DFT results

* amorphous SiO2 with 1.4 free OH per nm², etch step (*O)3SiF + HF(g) → (*O)2SiF2 + *OH (HF breaking the Si-O back bond), at the Si that starts bonded to F at 1.58, O at 1.62, O at 1.64 and O at 1.66 Å, whose 1.66 Å bond breaks, 1.45 nm² cell: HSE06-D3(BJ)//r²SCAN+rVV10 with a ωB97M-V cluster correction (remark: r2SCAN+rVV10 missed its lab check on barriers; one patch of a glass that a learned potential made; one site of one small amorphous model; the surface is metastable, as it has a lower form) forward barrier from the adsorbed state 0.88 eV, saddle-point energy relative to the separated-reactant asymptote 0.48 eV, backward activation energy Ea,b 2.35 eV
* Si(100)-(2×1) with one Si–OH and one Si–H per dimer and all Si–OH sites along the same edge of the row, reaction BuSH → SBu* + H* (by S-H scission, opening one of the surface's Si-Si bonds; BuSH = butanethiol), 1.18 nm² cell: r²SCAN+rVV10 (remark: this method missed its lab check on barriers) activation energy Ea referenced to the adsorbed state 1.58 eV, ΔE‡ relative to the separated reactants 0.93 eV